Simulation summary

* monoclinic In$_{5}$CP$_{2}$N$_{2}$ in C2/m, No. 12: PBEsol (remark: doubtful: the cell and its end members may not have kept one structure) energy of mixing from In5CN4 and In5CP4 in the I4/m structure 115.0 meV/atom